Calculated properties

* Cr₃Fe₃Ge₂C (Amm2, orthorhombic): DFT (r2SCAN) volume 12 Å3/atom